Within DFT-r2SCAN, the (101) surface plane of Al2Ga2Ca in I4/mmm (terminated by half a layer of Ca, with Al beneath) is found to have an E_surf of 0.9 J m-2.